Simulation summary

1. La4RuPt in C2/c: DFT-r2SCAN formation energy per atom -0.58 eV atom⁻¹
2. SrAg2Au3 in P6/mmm: DFT-r2SCAN D(EF) 0.34 per eV per atom